Task: estimate the r2SCAN result for the Mo-H pair (Mo on Ru's site and interstitial H) in Ru in P63/mmc (96-site supercell, 3.31 Å apart, sharing 3 host neighbours, H beside 6 Ru).
Answer: change in relaxation volume upon pair formation -0.1 Å³, maximum host-atom displacement 0.04 Å, partial charge on molybdenum from Bader analysis 0.83 e, nearest Mo–Ru separation 2.65 Å, Mo off-site displacement 0.01 Å and partial charge on hydrogen from Bader analysis -0.20 e